First-principles data

GaAlN2 [Pmc21], Sn substituting for Ga, 1 in 8
functional: revTPSS
remark: doubtful: it includes the strain energy of another functional's geometry
substitution energy: 3.03 eV

N-phase NbNaO3, Hf atom occupying a Nb lattice site, on 1 of 6 sublattice sites
functional: DFT-PBEsol
remark: doubtful: it includes the strain energy of another functional's geometry
substitution energy: -0.32 eV

Ni2LuB2C [I4/mmm], O atom occupying a B lattice site, on 1 of 10 sublattice sites
functional: DFT-PBEsol
substitution energy: 1.23 eV

SnPbSe2Te [R3m], I atom occupying a Te lattice site, on 1 of 7 sublattice sites
functional: rVV10
substitution energy: -1.14 eV

K2GeAs2 [C2/c], Se atom occupying an As lattice site, on 1 of 12 sublattice sites
functional: DFT-PBE
substitution energy: -0.52 eV

Ge2SbGaTe4Se [P3m1], Bi substituting for Sb, 1 in 4
functional: DFT-r2SCAN
remark: doubtful: it includes the strain energy of another functional's geometry
substitution energy: -0.26 eV

Cu3TeS3Cl [R3m], Se atom occupying a Cl lattice site, +0.8% (0001) epitaxial strain, dopant fraction 1/4
functional: SevenNet-l3i5 (machine-learned potential)
substitution energy: 1.03 eV

sillimanite (Al2SiO5) [Pnma], Sn substituting for Al (4-fold site), 1 in 8
functional: DFT-r2SCAN
remark: doubtful: it includes the strain energy of another functional's geometry
substitution energy: 6.81 eV

K3SbTe4 [I-43m], As atom occupying a Te lattice site, on 1 of 16 sublattice sites
functional: MACE-MPA-0 (machine-learned potential)
substitution energy: 1.32 eV

Cs2SiSe4 [P-1], Ga atom occupying a Si lattice site, on 1 of 4 sublattice sites
functional: PBEsol+D3(BJ)
remark: doubtful: it includes the strain energy of another functional's geometry
substitution energy: 0.90 eV

B2 RuAl [Pm-3m], V substituting for Al, 1 in 16
functional: DFT-r2SCAN
substitution energy: -0.15 eV

InGa2As2Sb [P3m1], Te substituting for Sb, 1 in 4
functional: DFT (LDA)
substitution energy: 0.18 eV